DFT results

ωB97M(2) with measured sublimation enthalpies predicts that the reaction Ir(acac)3(g) + 57/2 O3(g) → Ir(s) + 9 CO2(g) + 6 CO(g) + 57/2 O2(g) + 21/2 H2O(g) (acac: acetylacetonate) (remark: the same calculation in ωB97M-V missed its lab check) has a reaction enthalpy at 298 K of -109.80 eV.

CCSD(T) with measured sublimation enthalpies gives the reaction 1/2 [RhCl(CO)2]2(g) + 1/2 H2O(g) → Rh(s) + 1/2 CO2(g) + 3/2 CO(g) + HCl(g) a reaction enthalpy at 298 K of 0.69 eV.

ωB97M-V with measured sublimation enthalpies and rev-vdW-DF2's formation energy of the solid predicts that the reaction Co(tmeda)Cl2(g) + 2 SiH3CH3(g) → CoSi2(s) + tmeda(g) + C2H4(g) + 3 H2(g) + 2 HCl(g) (tmeda: tetramethylethylenediamine) (remark: this method missed its lab check) has a reaction enthalpy at 298 K of 1.43 eV.

CCSD(T) with measured sublimation enthalpies and rev-vdW-DF2's formation energy of the solid gives the reaction Ni(PF3)4(g) + 2/3 Si3H8(g) → NiSi2(s) + 4 PF3(g) + 8/3 H2(g) a reaction enthalpy at 298 K of 0.08 eV.

ωB97M-V with measured sublimation enthalpies and rev-vdW-DF2's formation energy of the solid predicts that the reaction Ni(iPr-dad)2(g) + 1/2 Si2Cl6(g) + 3/2 H2(g) → NiSi(s) + 4 CH3C(CH2)NH2(g) + 2 C2H2(g) + 3 HCl(g) (iPr-dad: 1,4-diisopropyl-1,4-diazabutadiene) (remark: this method missed its lab check) has a reaction enthalpy at 298 K of 6.10 eV.

ωB97M(2) with measured sublimation enthalpies predicts that the reaction Mo(N(CH3)2)4(g) → Mo(s) + 4 CH3NCH2(g) + 2 H2(g) (remark: the same calculation in ωB97M-V missed its lab check) has a reaction enthalpy at 298 K of 2.33 eV.

CCSD(T) with measured sublimation enthalpies predicts that the reaction Ru(C2H5)Cp(CO)2(g) + 2 H2(g) → Ru(s) + 7/2 C2H4(g) + 2 CO(g) has a reaction enthalpy at 298 K of 1.84 eV.

ωB97M(2) with measured sublimation enthalpies and rev-vdW-DF2's formation energy of the solid gives the reaction 3 Ir(EtCp)(cod)(g) + 5 SiH4(g) → Ir3Si5(s) + 3 cyclo[C(CHCH3)CHCHCHCH](g) + 6 C2H4(g) + 3 C2H2(g) + 5/2 H2(g) + 6 CH4(g) (cod: 1,5-cyclooctadiene) (remark: the same calculation in ωB97M-V missed its lab check) a reaction enthalpy at 298 K of 3.60 eV.

ωB97M-V with measured sublimation enthalpies and rev-vdW-DF2's formation energy of the solid predicts that the reaction Co(CO)3(NO)(g) + Al(CH3)3(g) → CoAl(s) + HCN(g) + 4 CO(g) + 2 H2(g) + CH4(g) (remark: this method missed its lab check) has a reaction enthalpy at 298 K of -1.36 eV.

ωB97M-V with measured sublimation enthalpies and rev-vdW-DF2's formation energy of the solid gives the reaction TiCpCl3(g) + 7/2 SiH4(g) → TiSi2(s) + 3/2 SiCl2(g) + 5/2 C2H4(g) + 9/2 H2(g) (remark: this method missed its lab check) a reaction enthalpy at 298 K of 1.66 eV.

CCSD(T) with measured sublimation enthalpies and rev-vdW-DF2's formation energy of the solid predicts that the reaction Ir(EtCp)(cod)(g) + AlH(CH3)2(g) → IrAl(s) + 17/7 cyclo[C(CCH2)CHCHCHCH](g) + 47/7 H2(g) (cod: 1,5-cyclooctadiene) has a reaction enthalpy at 298 K of 5.76 eV.

ωB97M(2) with measured sublimation enthalpies and rev-vdW-DF2's formation energy of the solid predicts that the reaction 5 Al(C2H5)3(g) + TiI4(g) → TiAl(s) + 4 Al(C2H5)2I(g) + 7 C2H2(g) + 21/2 H2(g) (remark: the same calculation in ωB97M-V missed its lab check) has a reaction enthalpy at 298 K of 17.71 eV.

ωB97M-V with measured sublimation enthalpies and rev-vdW-DF2's formation energy of the solid gives the reaction Cu(P(CH3)3)Cp(g) + 9/2 [AlH(CH3)2]2(g) → CuAl2(s) + AlCp(g) + 6 Al(CH3)3(g) + P(CH3)3(g) + 9/2 H2(g) (remark: this method missed its lab check) a reaction enthalpy at 298 K of 2.67 eV.

ωB97M(2) with measured sublimation enthalpies gives the reaction Ta(CH3O)5(g) + 5 AlI3(g) → Ta(s) + 5 Al(CH3O)I2(g) + 5/2 I2(g) (remark: the same calculation in ωB97M-V missed its lab check) a reaction enthalpy at 298 K of 4.93 eV.

ωB97M-V with measured sublimation enthalpies and rev-vdW-DF2's formation energy of the solid predicts that the reaction Ta(N(CH3)2)5(g) + 3/2 [AlI3]2(g) + 2 H2(g) → Al3Ta(s) + 5 CH3NCH2(g) + 9 HI(g) (remark: this method missed its lab check) has a reaction enthalpy at 298 K of 14.86 eV.

ωB97M-V with measured sublimation enthalpies and rev-vdW-DF2's formation energy of the solid predicts that the reaction Ru(chd)(CO)3(g) + 8 Al(CH3)3(g) → RuAl6(s) + 2 AlH(CH3)2(g) + C6H6(g) + 3 CO(g) + 20 CH3(g) (chd: 1,3-cyclohexadiene) (remark: this method missed its lab check) has a reaction enthalpy at 298 K of 35.07 eV.

CCSD(T) with measured sublimation enthalpies and rev-vdW-DF2's formation energy of the solid predicts that the reaction 2 Ir(acac)(CO)2(g) + 11 AlH3(N(CH3)3)(g) → Ir2Al9(s) + 2 AlH2(acac)(g) + 11 N(CH3)3(g) + 4 CO(g) + 29/2 H2(g) (acac: acetylacetonate) has a reaction enthalpy at 298 K of -5.42 eV.

ωB97M-V with measured sublimation enthalpies and rev-vdW-DF2's formation energy of the solid gives the reaction 2 TaCl5(g) + 13/2 [AlH(CH3)2]2(g) → Ta2Al(s) + 5 Al(CH3)3(g) + 4 Al(CH3)2Cl(g) + 3 Al(CH3)Cl2(g) + 13/2 H2(g) (remark: this method missed its lab check) a reaction enthalpy at 298 K of -2.05 eV.

ωB97M(2) with measured sublimation enthalpies and rev-vdW-DF2's formation energy of the solid predicts that the reaction Pt(PF3)4(g) + 1/3 Si3H8(g) → PtSi(s) + 4 PF3(g) + 4/3 H2(g) (remark: the same calculation in ωB97M-V missed its lab check) has a reaction enthalpy at 298 K of 0.31 eV.

ωB97M-V with measured sublimation enthalpies and rev-vdW-DF2's formation energy of the solid predicts that the reaction 2 Ni(acac)2(g) + SiHCl3(g) + 15 H2(g) → Ni2Si(s) + 10 C2H4(g) + 3 HCl(g) + 8 H2O(g) (acac: acetylacetonate) (remark: this method missed its lab check) has a reaction enthalpy at 298 K of 0.98 eV.

ωB97M-V with measured sublimation enthalpies and rev-vdW-DF2's formation energy of the solid gives the reaction Ni(EtCp)2(g) + 6 Al(CH3)2Cl(g) → NiAl3(s) + 3 Al(CH3)Cl2(g) + 23/7 cyclo[C(CHCH3)CHCHCHCH](g) + 131/14 H2(g) (remark: this method missed its lab check) a reaction enthalpy at 298 K of 5.39 eV.

ωB97M(2) with measured sublimation enthalpies and rev-vdW-DF2's formation energy of the solid gives the reaction Ni(CH2CHCH2)Cp(g) + 13/5 Al(C2H5)3(g) → NiAl(s) + 8/5 Al(C2H5)2Cp(g) + 23/5 C2H4(g) + 33/10 H2(g) (remark: the same calculation in ωB97M-V missed its lab check) a reaction enthalpy at 298 K of 3.03 eV.

ωB97M-V with measured sublimation enthalpies and rev-vdW-DF2's formation energy of the solid gives the reaction 3 [AlH(CH3)2]2(g) + 1/2 [ScBr3]2(g) → Al3Sc(s) + 3 Al(CH3)2Br(g) + 6 CH4(g) (remark: this method missed its lab check) a reaction enthalpy at 298 K of -1.91 eV.

ωB97M-V with measured sublimation enthalpies and rev-vdW-DF2's formation energy of the solid gives the deposition of MoSi2(s) from MoBr4(g) and 8 SiH3Cl(g), releasing 2 SiBr2(g), 4 SiCl2(g) and 12 H2(g) (remark: this method missed its lab check) a reaction enthalpy at 298 K of 3.30 eV.

ωB97M(2) with measured sublimation enthalpies and rev-vdW-DF2's formation energy of the solid gives the reaction Al(CH3CH(CH2)CH3)3(g) + RuCp2(g) → RuAl(s) + 2 CpH(g) + 3 CH3C(CH2)CH3(g) + 1/2 H2(g) (remark: the same calculation in ωB97M-V missed its lab check) a reaction enthalpy at 298 K of 1.67 eV.